Calculated properties

When a neutral Sc vacancy (site 1 of 3) in Mg4Sc5Au in P4/mmm (40-atom cell, from the pure elements) is calculated with PBEsol, the formation energy E_f is 1.5 eV.
We ran r2SCAN on a neutral Sc monovacancy (site 1 of 3) in Sc₅Te₈ in C2/m (26-atom cell, Sc-rich) and found that its formation energy E_f is 5.2 eV.
When a neutral O monovacancy in TaBiCa₂O₆ in R3̄ (30-atom cell, from the pure elements) is calculated with MACE-MPA-0 (machine-learned potential) (remark: doubtful: the cells may differ in a second way, such as a distortion that only some of them made, so their differences needn't come from the stated change), the formation energy E_f is 4.3 eV.
We ran rev-vdW-DF2 on a neutral S monovacancy (site 1 of 5) in Mo₂W₃S₅Se₅ in Cm (30-atom cell, from the pure elements) and found that its formation energy E_f is 3.4 eV.